First-principles data

Within PBE0-D3(BJ)//ωB97X-D3(BJ), the gas-phase ion-pair formation e⁻ + SnCl2(CO) → SnCl(CO)⁺ + Cl⁻ + e⁻ (remark: not checked against measurements) is found to have a thermochemical threshold energy at 0 K of 7.26 eV.
Within ωB97M-V//r²SCAN+rVV10, the reaction N-H* + SiMe3(NMe2) → N-SiMe3* + HNMe2 (first ligand exchange) on amorphous Si3N4 with 4.3 NH2 and 4.3 NH per nm² (1.16 nm² cell) (remark: not checked against measurements; its edge-sharing tetrahedra may be unusually reactive; one patch of a glass that a learned potential made) is found to have a reaction energy (from the separated reactants to the separated products) of -0.44 eV, a reaction energy (from the separated reactants to the adsorbed products, before desorption) of -0.99 eV and a desorption energy of the gaseous product of 0.55 eV.
Within HSE06-D3//r²SCAN+rVV10, H2S adsorbed on fluorinated hexagonal La2O3(0001), with 15.0 F per nm² (coverage 0.83 per nm², intact) (remark: not checked against measurements; one of several forms of this termination; the surface is metastable, as it has a lower form) is found to have an adsorption energy (negative if bound) of -0.55 eV.
The etch step (*Ge)2(*GeH)GeH + HF(g) + H2O(g) → (*Ge)2GeHF + *GeH2 + H2O(g) (HF breaking the Ge-Ge dimer bond, with H2O as the proton's relay) on germanium (100) surface in the 2×1 reconstruction with one hydrogen atom at each end of every dimer (in-plane cell area of 1.28 nm²) was studied in r²SCAN+rVV10 (remark: this method missed its lab check on barriers), where its activation barrier (from the adsorbed state) equals 1.46 eV, its transition-state energy (relative to the separated reactants) equals 0.70 eV and its reverse barrier (from the adsorbed products) equals 1.40 eV.
Within HSE06 on r²SCAN+rVV10 geometries, a free-standing (010) film of 4 cation layers cut from antipolar orthorhombic (Pbca) Hf0.5Zr0.5O2 (indexed on a 10.0 × 5.2 × 5.1 Å cell, Hf and Zr in alternate planes, bare) (remark: not checked against measurements) is found to have a surface energy (mean of both faces) of 1.60 J/m2, an energy relative to the bulk monoclinic (P21/c) phase of 690.8 meV per cation, an energy of the crystal that it was cut from relative to the bulk monoclinic (P21/c) phase of 55.4 meV per cation and a magnitude of the difference between its faces' vacuum levels of 0.02 eV.
polar orthorhombic ZrO$_2$ (space group Pca2_1) with 6.25% of the cations replaced by Y and 6.25% by Nb (biaxially strained (0%) (001) film, single Zr$_{28}$Y$_2$Nb$_2$O$_{64}$ SQS, coherent polarization reversal, O-crossing path through Pbcm (cation planes traversed)) was studied in r2SCAN meta-GGA (remark: the same calculation in r2SCAN+rVV10 missed its lab check; real films switch at far lower fields), where its intrinsic coercive field from the path's steepest slope (forward) equals 14.6 MV/cm and its intrinsic coercive field from the path's steepest slope (backward) equals 14.6 MV/cm.
the gas-phase ion-pair formation e⁻ + ZnEtBr → ZnBr⁻ + C2H5⁺ + e⁻ was studied in r²SCAN-D4//ωB97X-D3(BJ) (remark: not checked against measurements), where its thermochemical threshold energy at 0 K equals 8.84 eV.
Within HISS, Cu on Ga's site near the interface of amorphous Al2O3 on amorphous InGaZnO4 (1.9 Å into the amorphous InGaZnO4 from interface 1) (remark: one site in one model; an unsure charge correction; the same calculation in HSE06 missed its lab check) is found to have a transition level above valence band of amorphous InGaZnO4 (0/-1) of 1.82 eV.
Within r2SCAN meta-GGA, an In atom (with a share of the trapped electrons; neighbours O at 2.08, 2.13 and 2.13 Å; nearest metal In at 2.71 Å; 3.49 Å from the defect) at interstitial H (charge -1; as a hydroxyl; nearest metals Zn at 2.2 Å, In at 2.6 Å, Zn at 2.9 Å, In at 3.1 Å and In at 3.1 Å) in amorphous In-Zn oxide (In:Zn = 2:1) (remark: a learned potential made the glass; the structure isn't a minimum in HSE06; it may ionize in a larger cell; metals trap two of the electrons, and in HSE06 such forms are almost never as stable as charge +1; includes a lasting rearrangement of the glass) is found to have a gain of s electrons in the atom's sphere (relative to the same atom without the defect) of 0.10.
Within r2SCAN meta-GGA, 3.0×10²¹ cm⁻³ In-doped SiC (polytype 4H, P63mc, Si-site dopant fraction 6.25%) (periodic array of neutral dopants, site beside 4 C (hexagonal), at the undoped r2SCAN lattice, site symmetry 3m) (remark: not checked against measurements; another form is close in energy, and other methods may prefer it) is found to have a lattice strain along c if the cell were freed of 1.452 %, a lattice strain perpendicular to c if the cell were freed of 0.873 %, a linear lattice strain per dopant density of 3.53 Å³ and a calculated change in the band gap from the dopants' lattice strain alone of -0.027 eV.
The O atom (of those within 4 Å) whose 1s level changes most at an O vacancy (charge +2) in amorphous 1:2:1 indium-gallium-zinc oxide was studied in r²SCAN with a full core hole (remark: such values missed their lab check; a learned potential made the glass; some sites include a lasting rearrangement of the glass), where its onset of the O K-edge absorption (where the cross-section reaches 0.25 Mb, with 1 eV broadening, calibrated to ZnO's measured peak, mean over 16 sites) equals 532.18 eV, its onset of the O K-edge absorption (where the cross-section reaches 0.25 Mb, with 1 eV broadening, calibrated to ZnO's measured peak, lowest of 16 sites) equals 531.54 eV, its onset of the O K-edge absorption (where the cross-section reaches 0.25 Mb, with 1 eV broadening, calibrated to ZnO's measured peak, highest of 16 sites) equals 532.93 eV, its scatter (1σ) of the onset of the O K-edge absorption (over 16 sites) equals 0.43 eV, its centroid of the O K-edge absorption (over 528 to 548 eV, with 1 eV broadening, calibrated to ZnO's measured peak, mean over 16 sites) equals 538.57 eV and its centroid of the O K-edge absorption (over 528 to 548 eV, with 1 eV broadening, calibrated to ZnO's measured peak, lowest of 16 sites) equals 538.17 eV.
Within PBEsol at r²SCAN's lattice, Al$_{\mathrm{i}}$ in wurtzite aluminum nitride (P6$_3$mc) (charge +1, Cs symmetry, local vibrational mode: the only one, mostly of atoms other than the defect's Al) (remark: may lie within the host's longitudinal optical band) is found to have a harmonic wavenumber (72-site cell) of 871 cm-1.
the reaction IrF(NH$_2$)(g) + e⁻ → IrF⁻(g) + NH$_2$(g) was studied in r²SCAN-D4//ωB97X-D3(BJ) (remark: not checked against measurements; a ground state's spin is unsure), where its thermochemical threshold energy at 0 K equals 2.02 eV.
Off-center O on Co's site in CoSi$_2$ (cobalt disilicide) (Fm$\bar{3}$m) was studied in r2SCAN meta-GGA (remark: not checked against measurements), where its formation energy relative to that of O's most stable site (extreme Co-rich limit, where a native defect costs no energy) equals 0.21 eV, its formation energy relative to that of O's most stable site (extreme Si-rich limit, where a native defect costs no energy) equals 0.00 eV and its formation energy relative to that of O's most stable site (chemical potentials midway between their two extremes) equals 0.00 eV.
Within optB88-vdW//r²SCAN+rVV10, the reaction Ru(EtCp)2 → C14H17Ru* + H* (by C-H scission; Ru(EtCp)2 = bis(ethylcyclopentadienyl)ruthenium) at a full inhibitor layer of pivalic acid (bound by tBuCOOH → C5H9O2* + ½ H2; 3.8 per nm²), less one molecule per cell, on clean (0001) surface of ruthenium (supercell area of 1.57 nm²) (remark: not checked against measurements; the inhibitors move aside, over an unknown barrier) is found to have a reaction energy (from the separated reactants to the adsorbed products) of -0.29 eV.
Within ωB97M-V//ωB97X-D3(BJ), the gas-phase dissociative electron attachment e⁻ + ZnCl(OCH2CF3) → Zn(OCH2CF3) + Cl⁻ (remark: not checked against measurements) is found to have a thermochemical threshold energy at 0 K of 0.89 eV.
The removal of one surface atom as PBr3(g) on initially clean InP(110) with 6.1 adsorbed HBr molecules per nm² (cell area 1.47 nm²) was studied in HSE06//r²SCAN+rVV10 (remark: not checked against measurements; a rebuilt layer, which a real surface needn't reach; an upper bound), where its removal energy (at the easiest site found, with any ligands taken from the surface) equals 4.01 eV.
Within PBE0-D3(BJ)//ωB97X-D3(BJ), the reaction of WOF$_4$ with HCOOH to form WO(HCOO)F$_3$ and HF in the gas phase (remark: the same calculation in ωB97M-V missed its lab check on transition metals' reaction enthalpies) is found to have a reaction enthalpy at 298 K of 19.9 kJ/mol.
the abstraction Al(CH$_3$)$_2$Cl(g) + CH$_3$(g) → Al(CH$_2$)(CH$_3$)Cl(g) + CH$_4$(g) was studied in PBE0-D3(BJ)//ωB97X-D3(BJ) (remark: the same calculation in ωB97M-V missed its lab check on activation energies), where its activation enthalpy at 298 K (from separated reactants, doublet path) equals 30.9 kJ/mol.
Within B3LYP-D4/C-PCM with no outer waters, [ReO$_4$]⁻ in aqueous solution (tetrahedral, S = 0) is found to have a zero-point energy of 31.3 kJ/mol, a harmonic wavenumber of the symmetric stretch of the bonds to Re of 987 cm-1 and a coordination number of Re of 4.
Within r²SCAN + Landauer transport, the Σ27 (552)[1-10] symmetric tilt grain boundary in CsCl-type IrAl (remark: this method missed its lab check on pure metals' clean boundaries; a lower structure may exist; may not be converged) is found to have a specific resistance of 13.2 fΩ m², a mean electron reflection probability of 80.3 % and a Landauer conductance per area of 0.06080 ×10¹⁵ S/m².
Within CCSD(T)//ωB97X-D3(BJ), the electron-attachment-induced fragmentation of vapor-phase AsO$_2$Cl into AsO$_2$⁻ and neutral Cl (remark: not checked against measurements) is found to have a thermochemical threshold energy at 0 K of -0.90 eV.
magnesium-doped InP (F-43m) with a dopant concentration of 7.3×10²⁰ atoms/cm³ (3.7% of the indium replaced) (periodically repeated neutral impurity, at the pure host's r2SCAN+rVV10 lattice constants, SOC not included) was studied in HSE06 on r²SCAN geometries (remark: not checked against measurements), where its Fermi level below the valence band edge (undoped host with as many holes in jellium) equals 0.211 eV.
The reaction O-H* + MoO2Br2 → O-MoOBr2(OH)* on amorphous SiO$_2$ with 4.1×10¹⁴ OH/cm² (at a gas pressure of 10 Pa, in a 1.45 nm² simulation cell) was studied in transition-state theory on r²SCAN+rVV10 (remark: this method missed its lab check on sticking probabilities; one patch of a glass that a learned potential made; the slab has a lower form; with estimated vibrations), where its log10 of the prefactor of the reaction from the adsorbed state in s⁻¹ (250 °C) equals 12.6 and its log10 of the rate constant of the reaction from the adsorbed state in s⁻¹ (250 °C) equals 8.1.